LDA gives orthorhombic Sr2BiTaO6 [Amm2] (+3% [001]/[100] shear strain) an E(ε) − E(0) of 0.476 meV/atom and a τ of 0.287 GPa. r2SCAN predicts that MgZnO2 [P-4m2] has a V/N of 12 Å³ per atom. r2SCAN predicts that Lu [P63/mmc] (+3% biaxial strain in the (0001) plane) has a DOS near E_F (about ±0.2 eV) of 1.679 states/eV per atom, a mean Fermi velocity ⟨v_F⟩ of 3.001 10⁵ m/s and an avg. in-plane stress (+ = tension) of 3.079 GPa. SevenNet-0 (machine-learned potential) gives monoclinic Sc2GaAlO6 [Cm] a K_0 of 155 GPa. PBE gives wurtzite AlSb [P63mc] a wavenumber of the lowest-lying optical phonon at the Brillouin zone centre (negative if imaginary) of 47.29 cm-1. PBEsol predicts that monoclinic Co3Bi2S2 [C2/m] has a DOS near E_F (about ±0.4 eV) of 0.710 states/eV per atom, a degree of spin polarisation around E_F of -9.16 % and a largest on-site spin moment of 0.342 μB. MS2 gives trigonal Pt2Pd3Ge2V3 [P3m1] a magnetic moment of 0.7 μB/atom. SevenNet-l3i5 (machine-learned potential) gives SnSiC2 [P3m1] an E_f of 0.4 eV atom⁻¹.